a free-standing (110) film of 3 cation layers cut from polar orthorhombic (Pca21) Hf0.5Zr0.5O2, polar axis c, Hf and Zr in alternate planes, bare
functional: r²SCAN+rVV10
remark: not checked against measurements; it may have no barrier to the lower form; only metastable; the k-mesh can miss a band edge
ionization energy of the surface with the higher vacuum level: 5.15 eV
ionization energy (IE) on the side with the lower vacuum energy: 5.11 eV
E_vac − E_CBM at the surface with the higher vacuum level: 1.79 eV
χ (surface with lower E_vac): 1.76 eV
computed electronic band gap (counting any surface states): 3.4 eV

a free-standing (011) film of 4 cation layers cut from polar orthorhombic (Pca21) HfO2, polar axis c, with 1 × (OH⁻ added on the positive face and H⁺ added on the negative face) per 37 Å² cell
functional: r²SCAN+rVV10
remark: not checked against measurements; sensitive to the arrangement of H; the k-mesh can miss a band edge
ionization energy at the positive polar face: 7.04 eV
ionization potential of the negatively polarized surface: 5.88 eV
electron affinity of the positive polar surface: 2.70 eV
depth of the conduction band minimum below the vacuum level of the negative polar face: 1.53 eV
computed electronic band gap (counting any surface states): 4.3 eV